Q: What does DD-RSH-CAM give for rhombohedral NaGaO2 (sodium metagallate) (R-3m, No. 166) ((0001) plane strained biaxially by +1%)?
A: The computed smallest valence-to-conduction band gap at the same k-point is 7.027 eV.

Q: What does r²SCAN+D3(BJ) give for orthorhombic SSeSi (Ima2, No. 46) ((010) in-plane biaxial strain of +2%, no out-of-plane cell relaxation)?
A: The computed smallest valence-to-conduction band gap at the same k-point is 2.896 eV.

Task: estimate the DSH result for tetragonal BeTe4Zn3 (I-42m, No. 121) ((001) plane strained biaxially by +1%).
Answer: computed smallest valence-to-conduction band gap at the same k-point 3.011 eV

Task: estimate the r2SCAN result for monoclinic AgBi2RbS4 (C2, No. 5).
Answer: computed smallest valence-to-conduction band gap at the same k-point 1.438 eV